Computed values

(01-12)-oriented HfZn3Ga3 surface (R-3m, rhombohedral) / r²SCAN / WF: 4.17 eV
(301)-oriented TiRh8 surface (I4/mmm, tetragonal) / r²SCAN / WF: 4.95 eV
(30-31)-oriented Au5Tl surface (P6/mmm, hexagonal) / r²SCAN / WF: 4.38 eV
Pd2Au3 (Cmcm), (510) surface / r²SCAN / WF: 5.25 eV
(10-12)-oriented Nb2Co3Ga surface (P63/mmc, hexagonal) / r²SCAN / WF: 3.95 eV
(110)-oriented NiPdSi2 surface (Pmc21, orthorhombic), non-spin-polarized / r²SCAN / WF: 4.78 eV
(111)-oriented Cu2TeS surface (P-4m2, tetragonal) / r²SCAN / WF: 5.34 eV
DyV2Ga4 (I4/mmm), (101) surface / r²SCAN / WF: 4.57 eV
(11-20)-oriented V2Ru3In surface (P-3m1, trigonal) / r²SCAN / WF: 4.65 eV
(10-11)-oriented Hf4GaN2 surface (P63/mmc, hexagonal) / r²SCAN / WF: 3.81 eV
(201)-oriented E-phase TiNiSi surface, non-spin-polarized / r²SCAN / WF: 4.18 eV
(221)-oriented Ti3InO surface (Pm-3m, cubic) / r²SCAN / WF: 3.92 eV
(201)-oriented Er4CuS3 surface (Cmmm, orthorhombic) / r²SCAN / WF: 2.97 eV
(112)-oriented ScCu2Si2 surface (I4/mmm, tetragonal) / r²SCAN / WF: 4.63 eV
(010)-oriented CaPtIn2 surface (Cmcm, orthorhombic) / r²SCAN / WF: 3.03 eV
(150)-oriented Th2NiC surface (Cmcm, orthorhombic), non-spin-polarized / r²SCAN / WF: 3.32 eV
(0001)-oriented MnIr2Al4 surface (R-3m, rhombohedral) / r²SCAN / WF: 4.10 eV
(100)-oriented thiospinel CuTi2S4 surface / r²SCAN / WF: 5.01 eV
(105)-oriented TbRh2Ge2 surface (I4/mmm, tetragonal) / r²SCAN / WF: 4.00 eV
(101)-oriented Ti5NbC5 surface (C2/m, monoclinic) / r²SCAN / WF: 3.92 eV
(40-3)-oriented V8MoTc2 surface (C2/m, monoclinic) / r²SCAN / WF: 4.75 eV
(001)-oriented WFe2 surface (I4/mmm, tetragonal) / r²SCAN / WF: 3.74 eV
TiIrSi (Pnma), (101) surface / r²SCAN / WF: 4.18 eV
(211)-oriented Ru4Ir5 surface (I4/mmm, tetragonal) / r²SCAN / WF: 4.76 eV